Relaxed structures from a DFT study of As on Ga's site at the As core of the Frank partial of vacancy type in GaAs (F-43m)

They can include metastable forms and reference structures, such as a clean host or a free molecule. Learned potentials proposed many of the starting structures, and made any amorphous part.

Carriers that the clean core traps (308 As and 308 Ga atoms, charge +2), relaxed in r2SCAN:
616
Lattice="21.3215 -21.2769 -1.8854 20.0624 21.2769 1.9412 0 0 16.0337" pbc="T T T"
Ga 26.285 -11.046 0.027
As 26.287 -8.588 0.033
Ga 28.533 -7.621 0.004
As 33.068 -7.452 0.032
Ga 7.864 -6.636 0.043
As 28.504 -5.211 0.021
Ga 24.007 -4.547 0.042
As 7.914 -4.169 0.031
Ga 30.551 -3.89 0.033
As 35.279 -3.734 0.049
Ga 10.277 -3.616 -0.031
Ga 3.351 -2.954 0.029
As 24.105 -2.112 0.04
Ga 29.538 -1.698 0.036
Ga 26.367 -1.221 0.021
As 3.497 -0.471 0.042
As 37.711 -0.355 0.049
As 19.107 -18.344 0.092
Ga 21.494 -17.583 0.094
As 21.583 -15.12 0.073
Ga 23.939 -14.342 0.059
Ga 16.949 -14.105 0.078
As 23.967 -11.879 0.051
As 17 -11.639 0.072
Ga 19.348 -10.954 0.067
Ga 12.433 -10.404 0.079
As 19.377 -8.503 0.066
As 12.444 -7.947 0.091
Ga 21.7 -7.759 0.054
Ga 14.816 -7.391 0.062
Ga 35.274 -6.259 0.05
As 21.705 -5.313 0.056
As 14.845 -4.959 0.063
Ga 17.194 -4.329 0.07
Ga 37.64 -2.851 0.054
As 17.246 -1.909 0.092
Ga 19.563 -1.171 0.069
Ga 12.703 -0.594 0.094
Ga 14.956 2.12 0.218
As 12.603 1.736 0.871
Ga 9.47 7.567 1.788
As 7.359 6.183 1.938
As 14.092 7.658 1.924
As 9.53 10.026 1.874
As 16.307 11.028 1.949
Ga 11.681 11.331 1.913
Ga 27.457 -14.293 2.034
As 27.472 -11.79 2.04
Ga 29.683 -10.627 2.013
As 29.756 -8.163 2.03
Ga 25.146 -7.774 2.039
Ga 31.886 -6.791 2.04
As 25.145 -5.322 2.043
Ga 27.402 -4.393 2.024
As 31.884 -4.27 2.038
As 4.504 -3.833 2.031
Ga 6.892 -3.164 2.033
Ga 34.058 -2.931 2.046
As 27.726 -1.962 2.028
Ga 22.999 -1.247 2.047
As 7.173 -0.652 2.023
As 34.07 -0.305 2.04
Ga 4.812 0.317 2.02
Ga 31.881 0.99 2.029
As 22.991 1.18 2.043
Ga 25.299 1.955 2.027
As 4.969 2.818 2.01
As 32.159 3.475 2.02
Ga 7.375 3.606 2.018
Ga 34.545 4.029 2.024
As 25.304 4.363 2.019
As 18.538 4.525 2.043
Ga 27.652 4.929 2.017
Ga 20.827 5.307 2.024
As 34.652 6.517 2.014
As 27.725 7.364 2.002
As 20.845 7.745 1.991
Ga 30.107 7.865 2.006
Ga 23.16 8.485 1.993
Ga 16.338 8.587 1.961
As 30.123 10.324 1.999
As 23.186 10.927 1.98
Ga 25.526 11.609 1.986
Ga 18.612 11.87 1.963
As 25.561 14.055 1.976
As 18.636 14.324 1.954
Ga 20.976 15.107 1.964
As 21.043 17.566 1.958
As 22.681 -18.408 2.102
Ga 17.94 -17.494 2.094
As 25.118 -15.15 2.067
As 18.063 -15.015 2.082
Ga 20.425 -14.283 2.079
As 20.478 -11.819 2.07
As 13.545 -11.337 2.072
Ga 22.814 -11.052 2.057
Ga 15.902 -10.72 2.076
As 22.837 -8.593 2.055
As 15.92 -8.268 2.077
As 8.957 -7.563 2.055
Ga 18.271 -7.626 2.071
Ga 11.309 -6.96 2.065
As 18.292 -5.189 2.075
As 11.324 -4.477 2.072
Ga 20.609 -4.456 2.062
Ga 13.735 -4.114 2.07
As 20.69 -2.019 2.063
As 13.706 -1.719 2.076
Ga 16.083 -1.073 2.083
Ga 38.952 0.453 2.051
As 16.258 1.319 2.096
Ga 18.525 2.096 2.063
Ga 13.991 5.263 2.128
As 11.568 4.743 2.535
As 12.746 1.497 3.388
As 10.851 6.883 3.662
Ga 12.897 8.28 3.907
As 12.891 10.715 3.923
As 15.148 14.252 3.943
As 17.502 17.599 3.948
As 19.969 20.876 3.948
Ga 26.272 -11.045 4.044
As 26.278 -8.585 4.047
As 12.446 -7.936 4.047
Ga 28.508 -7.587 4.025
As 33.074 -7.464 4.042
As 28.49 -5.187 4.037
Ga 24.01 -4.549 4.049
Ga 30.55 -3.887 4.04
As 35.279 -3.735 4.049
Ga 3.352 -2.958 4.027
Ga 29.537 -1.696 4.02
Ga 26.369 -1.226 4.044
As 3.502 -0.475 4
Ga 1.162 0.396 3.996
As 30.539 0.496 4.038
Ga 35.363 0.515 4.037
As 26.404 1.154 4.04
Ga 21.863 2.02 4.048
Ga 15.039 2.116 4.03
As 8.555 2.613 4.046
As 35.619 3.046 4.033
Ga 3.749 3.65 3.995
As 28.739 4.12 4.04
As 21.916 4.454 4.035
Ga 31.129 4.478 4.037
Ga 24.224 5.196 4.038
Ga 17.433 5.351 4.046
As 31.211 6.938 4.016
Ga 33.579 7.478 4.02
As 24.272 7.626 3.998
As 17.439 7.783 3.986
Ga 26.614 8.28 3.984
Ga 19.736 8.591 3.996
As 26.641 10.714 3.984
As 19.748 11.038 3.974
Ga 29.017 11.254 3.999
Ga 15.132 11.776 3.951
Ga 22.074 11.802 3.981
As 22.119 14.256 3.971
Ga 24.472 14.973 3.982
Ga 17.466 15.132 3.955
Ga 19.871 18.4 3.956
As 19.108 -18.345 4.102
Ga 21.495 -17.586 4.107
As 21.581 -15.123 4.086
Ga 23.936 -14.346 4.075
Ga 16.947 -14.111 4.084
As 23.96 -11.881 4.064
As 17 -11.644 4.077
Ga 19.349 -10.955 4.074
Ga 12.439 -10.392 4.061
As 19.378 -8.504 4.073
Ga 21.702 -7.761 4.061
Ga 14.815 -7.372 4.086
Ga 7.856 -6.633 4.059
Ga 35.276 -6.261 4.056
As 21.708 -5.315 4.063
As 14.837 -4.934 4.097
Ga 17.191 -4.325 4.08
As 7.899 -4.161 4.063
Ga 37.639 -2.849 4.062
As 24.106 -2.115 4.053
As 17.247 -1.906 4.07
Ga 19.564 -1.165 4.058
Ga 12.708 -0.787 4.137
As 37.71 -0.354 4.053
Ga 8.245 0.112 4.147
As 19.564 1.265 4.093
As 15.171 4.511 4.089
Ga 10.267 -3.64 4.178
Ga 11.027 3.091 4.251
As 10.352 -1.223 4.816
Ga 28.62 1.829 4.797
Ga 9.556 7.323 5.784
As 9.598 9.873 5.831
As 7.347 6.145 5.9
As 13.995 7.53 5.94
Ga 11.682 11.31 5.925
Ga 27.492 -14.314 6.047
As 27.487 -11.806 6.036
Ga 29.714 -10.672 5.954
As 29.77 -8.191 6.002
Ga 31.886 -6.788 6.038
Ga 27.4 -4.384 6.044
As 31.885 -4.264 6.045
As 4.467 -3.848 6.041
As 27.745 -1.956 6.043
As 34.13 -0.335 6.049
Ga 4.664 0.338 6.03
Ga 31.939 0.87 6.039
As 22.947 1.169 6.05
Ga 25.227 1.915 6.034
As 4.952 2.82 5.999
As 32.156 3.412 6.029
Ga 7.374 3.598 6.017
Ga 34.531 4.019 6.035
As 25.344 4.345 6.025
Ga 27.676 5.064 6.021
Ga 20.811 5.296 6.04
As 34.65 6.509 6.027
As 27.711 7.463 6.009
As 20.857 7.737 5.997
Ga 30.111 7.884 6.014
Ga 16.251 8.521 5.98
Ga 23.17 8.486 6
As 30.13 10.339 6.007
As 23.188 10.926 5.987
As 16.282 10.983 5.961
Ga 25.532 11.59 5.994
Ga 18.592 11.848 5.974
As 25.56 14.042 5.989
As 18.626 14.309 5.963
Ga 20.968 15.099 5.971
As 21.042 17.56 5.961
As 22.692 -18.407 6.115
Ga 17.938 -17.492 6.103
As 25.136 -15.15 6.076
As 18.06 -15.013 6.091
Ga 20.42 -14.282 6.087
As 20.475 -11.818 6.08
As 13.535 -11.316 6.079
Ga 22.81 -11.049 6.068
Ga 15.901 -10.733 6.081
As 22.836 -8.59 6.066
As 15.922 -8.287 6.079
Ga 25.143 -7.769 6.051
As 8.971 -7.57 6.061
Ga 18.27 -7.631 6.078
Ga 11.359 -7.09 6.079
As 25.144 -5.318 6.056
As 18.289 -5.195 6.081
As 11.409 -4.663 6.085
Ga 20.605 -4.462 6.068
Ga 13.746 -4.009 6.103
Ga 6.833 -3.164 6.064
Ga 34.074 -2.947 6.054
As 20.663 -2.028 6.07
As 13.858 -1.566 6.144
Ga 22.977 -1.258 6.055
Ga 16.208 -1.031 6.09
As 6.923 -0.636 6.084
Ga 38.961 0.452 6.059
As 16.058 1.372 6.136
Ga 18.39 2.111 6.081
As 18.51 4.537 6.07
Ga 13.896 5.08 6.075
As 12.107 3.437 6.385
As 10.382 -1.187 7.345
Ga 28.62 1.831 7.27
As 10.704 6.867 7.843
Ga 12.827 8.205 7.937
As 12.874 10.669 7.935
Ga 26.285 -11.046 8.044
As 26.287 -8.587 8.049
Ga 28.533 -7.62 8.021
As 33.068 -7.451 8.049
As 28.504 -5.21 8.037
As 7.913 -4.169 8.048
Ga 30.551 -3.889 8.05
Ga 10.277 -3.615 7.986
Ga 3.351 -2.954 8.046
Ga 26.367 -1.22 8.038
Ga 8.332 0.208 7.964
Ga 1.16 0.397 8.035
As 30.536 0.497 8.039
As 26.405 1.16 8.03
As 8.587 2.822 8.045
As 35.619 3.044 8.04
Ga 3.769 3.65 8.004
As 28.738 4.127 8.009
As 21.925 4.452 8.039
Ga 31.13 4.479 8.017
Ga 24.23 5.195 8.011
As 31.211 6.94 8.017
Ga 33.575 7.493 8.025
As 24.27 7.625 8.01
As 17.448 7.783 7.982
Ga 26.612 8.277 8.03
Ga 19.743 8.588 7.991
As 26.638 10.71 8.01
As 19.749 11.034 7.979
Ga 29.012 11.251 8.009
Ga 15.111 11.762 7.956
Ga 22.073 11.797 7.988
As 15.141 14.246 7.951
As 22.109 14.25 7.979
Ga 24.458 14.962 7.986
Ga 17.463 15.13 7.962
As 17.503 17.6 7.955
Ga 19.878 18.403 7.964
As 19.994 20.88 7.956
As 19.107 -18.344 8.108
Ga 21.494 -17.582 8.11
As 21.583 -15.12 8.09
Ga 23.939 -14.342 8.076
Ga 16.949 -14.105 8.095
As 23.967 -11.879 8.067
As 17 -11.639 8.089
Ga 19.348 -10.954 8.084
Ga 12.433 -10.403 8.096
As 19.377 -8.503 8.082
As 12.444 -7.947 8.108
Ga 21.7 -7.759 8.071
Ga 14.817 -7.392 8.079
Ga 7.863 -6.636 8.06
Ga 35.275 -6.258 8.067
As 21.705 -5.313 8.073
As 14.846 -4.959 8.081
Ga 24.007 -4.547 8.058
Ga 17.195 -4.328 8.088
As 35.28 -3.733 8.066
Ga 37.64 -2.85 8.071
As 24.105 -2.112 8.056
As 17.247 -1.909 8.109
Ga 29.539 -1.697 8.053
Ga 19.564 -1.171 8.086
Ga 12.703 -0.596 8.112
As 3.496 -0.471 8.059
As 37.711 -0.355 8.065
Ga 35.364 0.514 8.062
As 19.57 1.259 8.054
Ga 21.867 2.018 8.054
As 15.114 4.526 8.118
Ga 17.39 5.354 8.078
Ga 14.958 2.121 8.235
Ga 10.727 4.359 8.158
As 12.604 1.736 8.882
Ga 9.471 7.569 9.803
As 14.093 7.662 9.94
As 9.531 10.029 9.891
Ga 11.682 11.333 9.929
Ga 27.458 -14.293 10.05
Ga 29.683 -10.626 10.03
As 29.756 -8.162 10.046
Ga 27.402 -4.393 10.04
As 4.503 -3.833 10.048
As 27.726 -1.961 10.045
As 7.172 -0.652 10.04
Ga 4.811 0.318 10.037
Ga 31.881 0.991 10.046
Ga 25.299 1.955 10.044
As 4.969 2.818 10.027
As 32.159 3.475 10.037
Ga 7.375 3.606 10.033
Ga 34.545 4.029 10.041
As 25.305 4.364 10.036
Ga 27.652 4.929 10.033
Ga 20.827 5.307 10.041
As 7.36 6.183 9.955
As 34.652 6.517 10.031
As 27.725 7.364 10.019
As 20.846 7.745 10.008
Ga 30.107 7.865 10.023
Ga 23.16 8.485 10.01
Ga 16.339 8.589 9.979
As 30.123 10.324 10.015
As 23.186 10.927 9.997
As 16.307 11.029 9.966
Ga 25.526 11.609 10.003
Ga 18.613 11.87 9.98
As 25.561 14.055 9.993
As 18.636 14.324 9.971
Ga 20.976 15.107 9.981
As 21.043 17.566 9.974
As 22.68 -18.408 10.119
Ga 17.94 -17.494 10.111
As 25.118 -15.15 10.084
As 18.063 -15.015 10.099
Ga 20.425 -14.283 10.095
As 20.478 -11.819 10.087
As 27.472 -11.79 10.056
As 13.545 -11.337 10.089
Ga 22.814 -11.052 10.073
Ga 15.902 -10.72 10.093
As 22.837 -8.593 10.072
As 15.92 -8.268 10.094
Ga 25.146 -7.774 10.056
As 8.957 -7.563 10.071
Ga 18.271 -7.626 10.087
Ga 11.309 -6.96 10.082
Ga 31.887 -6.79 10.058
As 25.145 -5.322 10.06
As 18.293 -5.189 10.092
As 11.324 -4.476 10.088
Ga 20.609 -4.456 10.079
As 31.884 -4.269 10.055
Ga 13.735 -4.114 10.086
Ga 6.892 -3.164 10.05
Ga 34.058 -2.931 10.063
As 20.691 -2.019 10.081
As 13.707 -1.72 10.094
Ga 23 -1.247 10.064
Ga 16.084 -1.073 10.101
As 34.07 -0.305 10.057
Ga 38.952 0.454 10.068
As 22.992 1.18 10.06
As 16.258 1.319 10.113
Ga 18.526 2.096 10.079
As 18.538 4.526 10.06
Ga 13.994 5.267 10.143
As 11.571 4.747 10.55
As 12.747 1.5 11.402
As 10.85 6.884 11.679
Ga 12.896 8.282 11.923
As 12.891 10.717 11.941
Ga 28.508 -7.587 12.042
Ga 3.352 -2.958 12.044
Ga 29.537 -1.696 12.036
As 3.501 -0.475 12.017
Ga 1.162 0.396 12.013
Ga 15.04 2.117 12.046
As 35.619 3.046 12.049
Ga 3.749 3.649 12.012
As 31.211 6.938 12.033
Ga 33.579 7.478 12.037
As 24.272 7.626 12.015
As 17.439 7.783 12.004
Ga 26.614 8.28 12.001
Ga 19.736 8.591 12.013
As 26.641 10.714 12.001
As 19.748 11.037 11.991
Ga 29.017 11.254 12.016
Ga 15.132 11.776 11.968
Ga 22.074 11.801 11.998
As 15.147 14.252 11.96
As 22.118 14.256 11.988
Ga 24.471 14.972 11.998
Ga 17.466 15.131 11.972
As 17.502 17.599 11.965
Ga 19.871 18.4 11.973
As 19.969 20.876 11.965
As 19.108 -18.345 12.119
Ga 21.495 -17.586 12.124
As 21.581 -15.123 12.103
Ga 23.936 -14.346 12.091
Ga 16.947 -14.111 12.101
As 23.959 -11.881 12.081
As 17 -11.644 12.094
Ga 19.349 -10.956 12.091
Ga 26.272 -11.045 12.061
Ga 12.439 -10.392 12.078
As 26.278 -8.585 12.064
As 19.378 -8.504 12.09
As 12.446 -7.936 12.063
Ga 21.702 -7.761 12.078
As 33.073 -7.465 12.059
Ga 14.815 -7.372 12.104
Ga 7.856 -6.632 12.076
Ga 35.276 -6.261 12.073
As 21.709 -5.315 12.08
As 28.49 -5.187 12.053
As 14.837 -4.934 12.114
Ga 24.011 -4.549 12.066
Ga 17.191 -4.326 12.097
As 7.899 -4.161 12.08
Ga 30.55 -3.887 12.057
As 35.279 -3.735 12.066
Ga 37.639 -2.85 12.079
As 24.106 -2.115 12.07
As 17.247 -1.906 12.087
Ga 19.564 -1.165 12.075
Ga 26.369 -1.226 12.061
As 37.71 -0.354 12.07
As 30.539 0.496 12.055
Ga 35.363 0.515 12.054
As 26.404 1.154 12.057
As 19.564 1.265 12.109
Ga 21.863 2.02 12.065
As 8.555 2.614 12.062
As 28.739 4.12 12.057
As 15.171 4.511 12.104
As 21.916 4.454 12.052
Ga 31.129 4.478 12.053
Ga 24.224 5.196 12.055
Ga 17.433 5.351 12.063
Ga 10.267 -3.64 12.194
Ga 12.707 -0.784 12.152
Ga 8.245 0.113 12.163
Ga 11.027 3.093 12.266
As 10.353 -1.222 12.831
Ga 28.62 1.829 12.813
Ga 9.555 7.324 13.801
As 9.597 9.874 13.847
As 7.346 6.145 13.917
Ga 11.681 11.309 13.942
Ga 29.713 -10.672 13.971
As 29.77 -8.192 14.019
Ga 4.665 0.338 14.047
As 4.951 2.82 14.016
As 32.156 3.412 14.046
Ga 7.373 3.598 14.033
As 25.344 4.345 14.041
Ga 27.676 5.063 14.038
As 34.65 6.508 14.044
As 13.994 7.53 13.957
As 27.711 7.462 14.026
As 20.857 7.737 14.014
Ga 30.111 7.884 14.031
Ga 16.251 8.521 13.997
Ga 23.169 8.486 14.017
As 30.13 10.339 14.023
As 23.188 10.926 14.004
As 16.282 10.983 13.978
Ga 25.532 11.59 14.011
Ga 18.591 11.847 13.991
As 25.56 14.042 14.006
As 18.626 14.308 13.98
Ga 20.968 15.099 13.988
As 21.041 17.56 13.978
As 22.692 -18.407 14.132
Ga 17.938 -17.493 14.119
As 25.136 -15.151 14.092
As 18.06 -15.013 14.108
Ga 20.42 -14.282 14.104
Ga 27.492 -14.315 14.063
As 20.475 -11.818 14.096
As 27.487 -11.807 14.053
As 13.535 -11.316 14.096
Ga 22.81 -11.049 14.084
Ga 15.901 -10.733 14.098
As 22.836 -8.59 14.083
As 15.922 -8.287 14.096
Ga 25.143 -7.769 14.068
As 8.971 -7.57 14.078
Ga 18.27 -7.632 14.095
Ga 11.358 -7.091 14.095
Ga 31.885 -6.788 14.056
As 25.144 -5.318 14.072
As 18.288 -5.196 14.098
As 11.409 -4.663 14.102
Ga 20.605 -4.462 14.084
Ga 27.4 -4.385 14.061
As 31.885 -4.265 14.062
Ga 13.745 -4.008 14.12
As 4.467 -3.848 14.058
Ga 6.834 -3.165 14.081
Ga 34.074 -2.947 14.071
As 20.663 -2.028 14.087
As 27.745 -1.957 14.06
Ga 22.977 -1.258 14.072
Ga 16.207 -1.031 14.107
As 6.924 -0.636 14.1
As 34.129 -0.336 14.066
Ga 38.961 0.451 14.076
Ga 31.939 0.87 14.056
As 22.947 1.168 14.067
Ga 25.227 1.914 14.051
Ga 18.39 2.111 14.097
Ga 34.531 4.019 14.052
As 18.51 4.537 14.087
Ga 13.896 5.079 14.091
Ga 20.811 5.296 14.057
As 13.857 -1.565 14.159
As 16.057 1.372 14.152
As 12.107 3.436 14.401
Ga 28.62 1.83 15.287
As 10.383 -1.188 15.361
As 10.701 6.863 15.86
Ga 8.334 0.208 15.98
As 26.405 1.159 16.047
Ga 3.769 3.65 16.021
As 28.738 4.127 16.026
Ga 31.13 4.479 16.034
Ga 24.229 5.195 16.028
As 31.211 6.94 16.034
Ga 33.575 7.492 16.042
As 24.27 7.625 16.027
As 17.448 7.782 15.998
Ga 12.826 8.201 15.954
Ga 26.612 8.277 16.047
Ga 19.742 8.588 16.007
As 12.873 10.666 15.952
As 26.638 10.71 16.027
As 19.748 11.034 15.996
Ga 29.012 11.251 16.026
Ga 15.11 11.76 15.973
Ga 22.073 11.797 16.005
As 15.141 14.245 15.968
As 22.109 14.249 15.996
Ga 24.458 14.962 16.003
Ga 17.463 15.129 15.979
As 17.503 17.6 15.972
Ga 19.877 18.403 15.981
As 19.994 20.88 15.973
Ga 1.16 0.397 16.052
As 30.536 0.496 16.055
Ga 35.364 0.513 16.078
As 19.569 1.259 16.071
Ga 21.867 2.018 16.071
As 8.584 2.822 16.061
As 35.619 3.043 16.057
As 15.112 4.524 16.134
As 21.924 4.452 16.056
Ga 17.388 5.352 16.095
Ga 10.724 4.357 16.175
